DFT (r2SCAN) gives orthorhombic Sc-Pt-Cu-Zn compound Sc2Pt2CuZn [Ibam] a Fermi-level DOS projected onto Sc 3d orbitals (per eV per Sc atom) of 0.69, a Fermi-level DOS projected onto Pt 5d orbitals (per eV per Pt atom) of 0.15, a Fermi-level DOS projected onto Cu 3d orbitals (per eV per Cu atom) of 0.097 and a Fermi-level DOS projected onto Zn 3d orbitals (per eV per Zn atom) of 0.009.
DFT (r2SCAN) gives cubic Mn-Pd-Zn compound MnPdZn2 [Fm-3m] a Fermi-level DOS projected onto Mn 3d orbitals (per eV per Mn atom) of 0.42, a Fermi-level DOS projected onto Pd 4d orbitals (per eV per Pd atom) of 0.15 and a Fermi-level DOS projected onto Zn 3d orbitals (per eV per Zn atom) of 0.007.
r2SCAN+rVV10 gives monoclinic barium phosphide (Ba8P5) [C2/m] a Fermi-level DOS projected onto Ba 5d orbitals (per eV per Ba atom) of 0.17 and a Fermi-level DOS projected onto P 3p orbitals (per eV per P atom) of 0.089.
DFT (r2SCAN) gives Au2AgSn [Pmmn] a Fermi-level DOS projected onto Au 5d orbitals (per eV per Au atom) of 0.072, a Fermi-level DOS projected onto Ag 4d orbitals (per eV per Ag atom) of 0.044, a Fermi-level DOS projected onto Sn 5s orbitals (per eV per Sn atom) of 0.10 and a Fermi-level DOS projected onto Sn 5p orbitals (per eV per Sn atom) of 0.40.